Computed values

hexagonal Ir-Cu-Ag compound IrCu2Ag [P-6m2] / DFT-r2SCAN / atomic volume 14 Å³/atom
Y4InN5 [P3m1] / DFT-r2SCAN / atomic volume 15 Å³/atom
SrTcO3 [Pnma] / DFT-PBEsol / atomic volume 12 Å³/atom
IrTa2O7 [P1] / r2SCAN+rVV10 / atomic volume 12 Å³/atom
Bi2Sn2Te5 [P-3m1] / r2SCAN+rVV10 / atomic volume 34 Å³/atom
monoclinic B1 Ba2 Cu1 O5 [P21/m], spin-restricted / DFT-r2SCAN / atomic volume 16 Å³/atom
SmMoMnGe2 [P4/nmm] / DFT-r2SCAN / atomic volume 19 Å³/atom
orthorhombic cobalt platinum silicide (CoPtSi) [Pnma] / DFT-r2SCAN / atomic volume 13 Å³/atom